DFT (PBE) run on LiFeMnO₄ (Imma, No. 74) finished: density of states within about 0.4 eV of the Fermi level = 0.534 states/eV per atom, spin polarisation near the Fermi level = -45.49 %, largest spin moment on one atom = 2.711 μB
MACE-MPA-0 (machine-learned potential) run on lead zirconate titanate 50/50 (P4/mmm, No. 123), optimized at 5 GPa starting from Cmmm finished: volume = 13.3 Å³ per atom
EAM (force field) run on CuAl3 (C2/m), -1.2% uniaxial strain along [100] finished: lowest optical phonon at the zone centre (negative if imaginary) = 158.6 cm⁻¹
SevenNet-l3i5 (machine-learned potential) run on Ti₂Sn (P6₃/mmc, No. 194) finished: energy of formation = -0.36 eV per atom
DFT (PBEsol) run on Ir2TlSi2 (P-3m1) finished: volume = 16.8 Å³ per atom
MACE-MPA-0 (machine-learned potential) run on Zn8S7Te (P3m1), +2.4% uniaxial strain along [11-20] finished: volume = 21.4 Å³ per atom
PBE+D3 run on cubic cerium(IV) oxide, +1.5% isotropic strain within the (111) plane finished: energy relative to the unstrained cell = 3.660 meV/atom, mean in-plane stress, positive in tension = 2.751 GPa
DFT (PBEsol) run on InGaP₂ (P3m1, No. 156), keeping the InGaAs₂ lattice finished: lowest optical phonon at the zone centre (negative if imaginary) = 68.09 cm⁻¹
Stillinger-Weber (force field) run on Cd₅ZnS₂Se₄ (P3m1, No. 156) finished: shear modulus (Hill average) = 33.59 GPa, Young's modulus (Hill average) = 84.51 GPa, elastic constant C11 = 109.1 GPa, elastic constant C12 = 37.31 GPa, elastic constant C13 = 31.64 GPa, elastic constant C33 = 105.1 GPa
HSE03 run on cubic barium titanium oxide finished: theoretical smallest direct gap = 3.038 eV [experiment: band gap 3.41 eV (thermal gap from high-temperature equilibrium conductivity (above 600 C), conductivity minimum vs PO2)]
HSE06@PBE run on HfWO₅ (I4mm, No. 107) finished: theoretical smallest direct gap = 3.279 eV
DFT (PBE) run on CdSiNSb (P3m1, No. 156), uniaxial strain ∥ [1-100]: +1.5% finished: lowest optical phonon at the zone centre (negative if imaginary) = 65.57 cm⁻¹
r2SCAN meta-GGA run on MgCoGeO₄ (Imma, No. 74), +1% isotropic strain within the (010) plane finished: largest spin moment on one atom = 2.437 μB
PET-MAD-S 1.6 (machine-learned potential) run on Li2TiWO6 (P4/m) finished: lowest optical phonon at the zone centre (negative if imaginary) = -234.2 cm⁻¹
SevenNet-l3i5 (machine-learned potential) run on CsLuTi₂O₆ (Amm2, No. 38), at 1.5 GPa finished: volume = 12.9 Å³ per atom
r2SCAN meta-GGA run on Pt₂GeSi (Pmma, No. 51) (remark: doubtful: it includes the strain energy of another functional's geometry) finished: energy of formation = -0.47 eV per atom
DFT (PBEsol) run on alpha-trimagnesium diantimonide, +0.5% isotropic strain within the (11-20) plane (remark: without LO-TO splitting) finished: top optical phonon = 244 cm⁻¹
SevenNet-l3i5 (machine-learned potential) run on Y₂PtZn (P4/mmm, No. 123), +1% isotropic strain within the (001) plane (remark: without LO-TO splitting) finished: top optical phonon = 175 cm⁻¹
r2SCAN meta-GGA run on TiWVC₂ (R3m, No. 160) finished: density of states within about 0.2 eV of the Fermi level = 0.414 states/eV per atom
DFT (PBEsol) run on AgLuS2 (R-3m), on the lattice of KLuS2 finished: hole mass (harmonic mean over directions) = 0.433 m_e
r2SCAN meta-GGA run on Na₂AgI₃ (P-3m1, No. 164) finished: volume = 32.0 Å³ per atom
DFT (PBE) run on Cu₂SiPAs (P4mm, No. 99) finished: density = 5.228 g/cm³, mean distance to the nearest neighbour = 2.490 Å, lattice constant a = 3.542 Å, lattice constant c = 6.611 Å, mean distance from the Si site to its 5 nearest neighbours = 2.553 Å
r2SCAN meta-GGA run on Pb₂Si₄C₅Ge (P3m1, No. 156) (remark: doubtful: it includes the strain energy of another functional's geometry) finished: energy of formation = 0.32 eV per atom
rev-vdW-DF2 run on PtPdSe₃S (P2₁, No. 4) finished: lattice constant a = 5.814 Å, lattice constant b = 5.677 Å, lattice constant c = 7.907 Å, density = 7.261 g/cm³, mean distance to the nearest neighbour = 2.378 Å, β of the conventional cell = 91.29 °